Computed values

We ran r²SCAN on RhAgS$_{2}$ (#160) and found that its net magnetic moment μ is 0.0 μB/atom.

We ran HSE on MgLa$_{2}$O$_{2}$Se$_{2}$ (#115) and found that its net magnetic moment μ is 0.0 μB/atom.

We ran r²SCAN+rVV10 on Ti$_{5}$NaTe$_{10}$ (#2) and found that its net magnetic moment μ is 0.0 μB/atom.

When V$_{3}$In$_{12}$NiO$_{28}$ (#44) is calculated with r²SCAN (remark: the magnetic order is undecided), the net magnetic moment μ is 0.0 μB/atom.

We ran r²SCAN+rVV10 on lanthanum praseodymium chromium oxide (LaPrCr2O6) (Pmc2_1, no. 26) (remark: 4f moments left out) and found that its net magnetic moment μ is 0.0 μB/atom.

We ran r²SCAN on Re$_{24}$Ti$_{5}$ (#217) and found that its net magnetic moment μ is 0.0 μB/atom.

When CrCu$_{3}$Se$_{4}$ (#215) is calculated with r²SCAN, the net magnetic moment μ is 0.1 μB/atom.

We ran optB86b-vdW on MgIn2GeN4 (Pmn21) and found that its net magnetic moment μ is 0.0 μB/atom.

We ran r²SCAN on Ge$_{2}$AsTe$_{6}$ (#15) and found that its net magnetic moment μ is 0.0 μB/atom.

When Sc$_{4}$C$_{3}$ (#220) is calculated with r²SCAN+rVV10, the net magnetic moment μ is 0.0 μB/atom.

When Au$_{12}$Pd$_{5}$Ba$_{2}$ (#166) is calculated with r²SCAN, the net magnetic moment μ is 0.0 μB/atom.

We ran r²SCAN on GaTi$_{6}$C (#148) (remark: the magnetic order is undecided) and found that its net magnetic moment μ is 0.1 μB/atom.

When ZnNi$_{8}$ (#2) is calculated with r²SCAN+rVV10, the net magnetic moment μ is 0.6 μB/atom.

We ran r²SCAN+rVV10 on In2GeSe (I41/amd) and found that its net magnetic moment μ is 0.0 μB/atom.

When alpha-calcium fluoride is calculated with r²SCAN+rVV10, the net magnetic moment μ is 0.0 μB/atom.

When Ag2HgSiSe3S (Cm) is calculated with HSE06+D3, the net magnetic moment μ is 0.0 μB/atom.